First-principles data

In₂Al₅As₄P₃ (space group R3m) was studied in N12 (remark: doubtful: it includes the strain energy of another functional's geometry), where its formation energy from the elements equals -0.3 eV atom⁻¹. Within MACE-MPA-0 (machine-learned potential), Mn₃FeNi₂ (space group P4/mmm) is found to have a formation energy from the elements of 0.0 eV atom⁻¹. Within MACE-MPA-0 (machine-learned potential), niobium dioxide (space group Pbca) is found to have a formation energy from the elements of -2.6 eV atom⁻¹. Experiment gives NbO2 (I41/a) a formation enthalpy of -796.2 kJ/mol (298 K). Within DFT (PBEsol), TaWRh₄Ni₂ (space group P1) is found to have a formation energy from the elements of -0.4 eV atom⁻¹. Zr₅Tl (space group Cmmm) was studied in DFT (PBEsol), where its formation energy from the elements equals -0.1 eV atom⁻¹. NaKMg₂BiSb (space group Aem2) was studied in PET-MAD-S 1.6 (machine-learned potential), where its formation energy from the elements equals -0.6 eV atom⁻¹. AuGaF₅ (space group P4/n) was studied in PET-MAD-S 1.6 (machine-learned potential) (remark: doubtful: it includes the strain energy of another functional's geometry), where its formation energy from the elements equals -1.9 eV atom⁻¹. Within DFT-LDA, Cu₂CaGeS₂Se₂ (space group C2) (remark: doubtful: it includes the strain energy of another functional's geometry) is found to have a formation energy from the elements of -0.7 eV atom⁻¹. Ba₂Mg₆In (space group P-3m1) was studied in PET-OMat-S (machine-learned potential), where its formation energy from the elements equals -0.1 eV atom⁻¹. Within DFT-LDA, KCaSn2O6 (space group Cmmm) (remark: doubtful: it includes the strain energy of another functional's geometry) is found to have a formation energy from the elements of -2.0 eV atom⁻¹. Mg₂GeSe₄ (space group Fd-3m) was studied in hybrid DFT (HSE06), where its formation energy from the elements equals -0.8 eV atom⁻¹. HgMgSeTe (space group Pmn2₁) was studied in DFT (PBEsol), where its formation energy from the elements equals -0.6 eV atom⁻¹. TaMn₂Ga (space group Fm-3m) was studied in DFT (r2SCAN), where its formation energy from the elements equals -0.2 eV atom⁻¹. MnRu₄Sn₃ (space group I4/mmm) was studied in DFT (r2SCAN), where its formation energy from the elements equals -0.1 eV atom⁻¹. ScBi₃Sb₂S₉ (space group P3m1) was studied in MACE-MPA-0+D3(BJ) (machine-learned potential), where its formation energy from the elements equals -0.7 eV atom⁻¹. Within AM05, a sheet of AgF is found to have a formation energy from the elements of -0.8 eV atom⁻¹. Ga₃Al₅P₇As (space group R3m) was studied in MACE-MPA-0 (machine-learned potential), where its formation energy from the elements equals -0.5 eV atom⁻¹. Within PET-OMat-S (machine-learned potential), NpNi₂Pb₂ (space group I4/mmm) is found to have a formation energy from the elements of 0.3 eV atom⁻¹. hexagonal tantalum diboride was studied in SCAN, where its formation energy from the elements equals -0.6 eV atom⁻¹. Measurements on it find a formation enthalpy of -209.2 kJ/mol (hexagonal, 298 K). Within MACE-MPA-0 (machine-learned potential), gold monosulfide (space group P2₁/c) (remark: doubtful: it includes the strain energy of another functional's geometry) is found to have a formation energy from the elements of 0.0 eV atom⁻¹. Within OFR2, copper(II) selenide (space group C2/m) is found to have a formation energy from the elements of -0.1 eV atom⁻¹. Experiment gives CuSe (α, P63/mmc) a formation enthalpy of -39.5 kJ/mol (298.15 K, direct synthesis calorimetry). KHCl₂ (space group R-3m) was studied in BEEF-vdW, where its formation energy from the elements equals -1.3 eV atom⁻¹. Within DFT-LDA, Ti₄N₅ (space group I4/m) (remark: doubtful: it includes the strain energy of another functional's geometry) is found to have a formation energy from the elements of -1.9 eV atom⁻¹. Zn₃Bi₂ (space group P-3m1) was studied in hybrid DFT (HSE06) (remark: doubtful: it includes the strain energy of another functional's geometry), where its formation energy from the elements equals 0.1 eV atom⁻¹.